DFT results

Calculations on trigonal CuMg2PAs (P3m1) with DFT-PBE yield a mass density of 3.881 g/cm³, an average nearest-neighbour interatomic distance of 2.552 Å, a unit-cell edge length a of 4.003 Å, a c of 6.723 Å and an average of the 4 shortest interatomic distances from the Cu site of 2.527 Å.

With DFT-PBE, we obtain for tetragonal Fe3CoNi2 intermetallic (P4/mmm) (-1% biaxial strain in the (001) plane) a net magnetic moment μ of 1.75 μ_B/atom.

With PET-OMAD-S (machine-learned potential), we obtain for trigonal ordered AlP0.5As0.5 (P3m1) a mean atomic volume of 21.6 Å3/atom.

With BLYP, we obtain for orthorhombic tungsten diphosphide (Cmc21) (+3.38% shear strain between [100] and [010]) a mean density of states in a window of roughly ±0.2 eV centred on EF of 0.177 states/eV per atom.